Computed values

ZrGeO$_{4}$ [I4$_{1}$/a, no. 88], (101) surface, 8.8 Å thick film by r²SCAN → electron affinity (EA) 2.46 eV
SnSSe [C2/c], sheet, 1 layer by HSE06+D3 → electron affinity (EA) 4.95 eV
α-cristobalite SiO$_{2}$, (001) surface, 12.3 Å thick film by GGA-PBEsol → electron affinity (EA) 4.36 eV; vs experiment: SiO2 (phase not stated): electron affinity = 0.9 eV
ordered Mg$_{0.5}$Zn$_{0.5}$Te [Pnma, no. 62], (001) surface, 11.5 Å thick film by N12-SX → electron affinity (EA) 2.51 eV